When Ca₂AgO₂(AsO₄) (space group Cmc2₁) is calculated with r2SCAN, the NN As–O separation is 1.69 Å, the NN Ag–O separation is 2.00 Å and the NN Ca–O separation is 2.29 Å.
We ran r2SCAN on SrCa₂Zn₄ (space group Immm) and found that its nearest-neighbour Zn–Zn distance is 2.59 Å, its NN Ca–Zn separation is 3.11 Å and its NN Sr–Zn separation is 3.34 Å.
We ran r2SCAN on Y₃IrGa₃Ge₂ (space group P-62m) and found that its NN Ir–Ga separation is 2.64 Å, its NN Ga–Ge separation is 2.75 Å and its NN Y–Ir separation is 2.87 Å.
We ran r2SCAN on Co₈Zn (space group I4/mmm) and found that its nearest-neighbour Co–Co distance is 2.42 Å and its NN Co–Zn separation is 2.53 Å.
We ran r2SCAN on Th(AsO₄)Cl (space group C2/m) and found that its NN As–O separation is 1.66 Å, its NN Th–O separation is 2.27 Å and its NN Th–Cl separation is 2.84 Å.
We ran r2SCAN on Na₄Pt₃ (space group P6/mmm) and found that its nearest-neighbour Na–Na distance is 2.45 Å, its nearest-neighbour Pt–Pt distance is 2.71 Å and its NN Na–Pt separation is 2.98 Å.
We ran r2SCAN on ScNbH₄ (space group P4/mmm) and found that its NN Nb–H separation is 1.97 Å and its NN Sc–H separation is 2.05 Å.
We ran r2SCAN+rVV10 on rock-salt terbium monobismuthide and found that its NN Tb–Bi separation is 3.15 Å.
When Sc₅Mg₄Pt₄ (space group I4/m) is calculated with r2SCAN, the NN Mg–Pt separation is 2.67 Å and the NN Sc–Pt separation is 2.70 Å.
When La(HSO₄)₃ (space group P6₃) is calculated with r2SCAN, the NN H–O separation is 0.98 Å, the NN S–O separation is 1.45 Å and the NN La–O separation is 2.49 Å.
We ran r2SCAN on Ti₃Ir₂Zn₂ (space group Cmmm) and found that its nearest-neighbour Zn–Zn distance is 2.35 Å, its NN Ir–Zn separation is 2.61 Å and its nearest-neighbour Ti–Ti distance is 2.70 Å.
We ran r2SCAN on Y₃CuAu₂Cd₂In (space group Amm2) and found that its NN Cu–In separation is 2.68 Å, its NN Cu–Cd separation is 2.70 Å, its NN Au–Cd separation is 2.96 Å and its NN Y–Au separation is 3.01 Å.
When PdPt5Ag2 (space group I4/mmm) is calculated with r2SCAN, the nearest-neighbour Ag–Ag distance is 2.77 Å, the NN Pd–Pt separation is 2.77 Å and the nearest-neighbour Pt–Pt distance is 2.77 Å.
When MgNiRh14 (space group P4/mmm) is calculated with r2SCAN, the nearest-neighbour Rh–Rh distance is 2.65 Å, the NN Mg–Rh separation is 2.68 Å and the NN Ni–Rh separation is 2.68 Å.
When Hf2Ta2AlC3 (space group P63/mmc) is calculated with r2SCAN, the NN Ta–C separation is 2.18 Å, the NN Hf–C separation is 2.27 Å and the NN Ta–Al separation is 2.85 Å.
We ran r2SCAN+rVV10 on Sr₆Si₂NBr (space group Fm-3m) and found that its NN Sr–N separation is 2.48 Å, its NN Sr–Br separation is 2.90 Å and its NN Sr–Si separation is 3.81 Å.